formula, case, theory, E_vac − EF [eV]
HfSnSeS3, "sheet, +1% uniaxial strain along a shortest lattice vector", DFT-PBE, 6.4